DFT results

harmonic transition-state theory on optB88-vdW//rev-vdW-DF2 gives the bond-breaking step CH3OH* → CH3O* + H* on oxygen-precovered ruthenium (0001), 11.8 O nm⁻² (in-plane cell area 1.02 nm²) (remark: the same calculation in rev-vdW-DF2 missed its lab check on clean surfaces' barriers) a log10(k1/s⁻¹), forward step, T = 200 °C of 0.6, a log10(k1/s⁻¹), forward step, T = 300 °C of 2.7, a log10(k1/s⁻¹), forward step, T = 400 °C of 4.2, a log10(k_rev/s⁻¹) at 300 °C, per site at unit coverages of 6.3 and a log10 of the reactive sticking coefficient at 300 °C, neglecting site blocking by the layer of -7.3.
harmonic transition-state theory on optB88-vdW//rev-vdW-DF2 predicts that the reaction Cu(hfac)(cod)* → Cu(cyclo[CH2CH2CHCHCH2CHCHCH])(hfac)* + H* on Al-terminated θ-CuAl2(001) precovered with 3.8 C2H5 per nm² (1.83 nm² cell, cod: 1,5-cyclooctadiene, hfac: hexafluoroacetylacetonate) (remark: the same calculation in rev-vdW-DF2 missed its lab check on clean surfaces' barriers; the layer rearranges into a higher form than its reference, and a lower one may exist; an adsorbed state may be short-lived; it may split as it lands; the surface itself rearranges; may be too fast, as any rise to the separated fragments isn't counted) has a log10(k1/s⁻¹), forward step, T = 200 °C of 1.2, a log10(k1/s⁻¹), forward step, T = 300 °C of 3.3 and a log10(k1/s⁻¹), forward step, T = 400 °C of 4.8.
harmonic transition-state theory on optB88-vdW//rev-vdW-DF2 predicts that the bond-breaking step N2O* → NO* + N* on oxygen-precovered rhodium (111), 9.9 O nm⁻² (in-plane cell area 1.01 nm²) (remark: the same calculation in rev-vdW-DF2 missed its lab check on clean surfaces' barriers; the barrier may be far too high, as the path may not begin at the reactant's lowest pose; the layer rearranges into a higher form than its reference, and a lower one may exist; the search may have missed a lower arrangement of the layer; the saddle is mainly another motion than the bond's breaking) has a log10(k1/s⁻¹), forward step, T = 200 °C of -4.9, a log10(k1/s⁻¹), forward step, T = 300 °C of -2.2, a log10(k1/s⁻¹), forward step, T = 400 °C of -0.3 and a log10 of the reactive sticking coefficient at 300 °C, neglecting site blocking by the layer of -14.0.
harmonic transition-state theory on optB88-vdW//rev-vdW-DF2 gives the reaction MoCl4* → MoCl3* + Cl* on Mo(110) precovered with 3.6 C2H5 per nm² (1.12 nm² cell) (remark: the same calculation in rev-vdW-DF2 missed its lab check on clean surfaces' barriers; it may split as it lands; may be too fast, as any rise to the separated fragments isn't counted; further bonds break past the saddle) a log10(k1/s⁻¹), forward step, T = 200 °C of 12.1, a log10(k1/s⁻¹), forward step, T = 300 °C of 12.3 and a log10(k1/s⁻¹), forward step, T = 400 °C of 12.4.